wurtzite GaP in P63mc, -2.25% biaxial strain in the (11-20) plane, other dimensions held by r²SCAN -> strain energy per atom 15.23 meV atom⁻¹, mean in-plane normal stress in the tension-positive convention -5.476 GPa
Sc2InTe in R3m by GGA-PBEsol (remark: doubtful) -> average vF 2.857 10⁵ m/s
Mg5ZnS2Te4 in P3m1 by HSE -> cell volume per atom 29 Å³/atom
KLa2TaS4O2 in P-1 by r²SCAN -> formation enthalpy -2.4 eV atom⁻¹
ordered ZnSe0.8Te0.2 in I-4m2, biaxial ε∥ = +1%, (100) plane by Stillinger-Weber (force field) (remark: without LO-TO splitting) -> ω_max(Γ) 327 1/cm
ordered Ge0.5Sn0.5S0.5Se0.5 in R-3m by GGA-PBEsol -> calculated band gap 0.0 eV
Ta3Pd in Pm-3n by GGA-PBEsol -> electronic DOS in a window of about ±0.2 eV centered on the Fermi energy 1.054 states/eV per atom
Co3Cu2Ge in Cmmm by LDA -> electronic DOS in a window of about ±0.2 eV centered on the Fermi energy 1.285 states/eV per atom, spin polarisation near the Fermi level -61.73 %, maximum site-projected spin moment 0.869 Bohr magnetons